First-principles data

| Crystal | Space group | Theory | Remark | E_mix (ref. Li₂SbNbO₆ and Na₂SbNbO₆, both R3) [meV/atom] |
|---|---|---|---|---|
| NaLiSbNbO₆ | R3, rhombohedral | PBE+rVV10L | doubtful: it includes the strain energy of another functional's geometry | 20.12 |
| NaLi3Sb2Nb2O12 | R3 | DFT-PBEsol | doubtful: it includes the strain energy of another functional's geometry | 17.67 |